the reaction Ru(chd)* + O* → Ru(cyclo[CH2CHCHCHCHCH])* + OH* on Ru(10-15), chd: 1,3-cyclohexadiene by rev-vdW-DF2 (remark: the barrier may be far too high, as the path may not begin at the reactant's lowest pose) -> C-H distance in the transition state (breaking bond) 1.50 Å, H-O distance in the transition state (forming bond) 1.25 Å, magnitude of the transition state's imaginary frequency (rigid slab) 1370 cm-1, net Bader charge on the adsorbate in the transition state -0.86 e, zero-point correction to the forward barrier -0.14 eV